Task: estimate the vdW-DF-C09 result for Mo1 S1 Se3 W1 (space group #156).
Answer: electron effective mass m* 0.61 m₀

Q: What does DFT-PBEsol give for C1 Ga2 Mn6 N1 (space group #123) (-2.25% uniaxial strain along [001])?
A: The D(E) averaged from about 0.2 eV below to about 0.2 eV above EF is 0.758 states/eV per atom, the spin polarization ratio near the Fermi energy is -36.67 % and the largest single-site spin moment (m_max) is 1.136 Bohr magnetons.